Simulation summary

Crystal	Case	Functional	Remark	Energy of formation relative to the bulk [eV]
self-adatom on the (11-21) surface of hexagonal close-packed ruthenium	in a larger cell of 140 sites, ideal cut	RPBE	not checked against measurements; this ideal face wouldn't be stable in equilibrium	0.11